Computed values

In₄O₉PZn₄ [No. 8], distant pair by HSE -> computed max. energy gap near E_F 0.256 eV, computed energy gap between occupied and unoccupied states 0.000 eV
AuCl₃K₄ [No. 221], chlorine-site tellurium, 1-in-12 replacement by HSE -> computed max. energy gap near E_F 2.700 eV, computed energy gap between occupied and unoccupied states 1.153 eV, cell spin magnetic moment 1 Bohr magnetons, highest spin moment of any atom 0.548 Bohr magnetons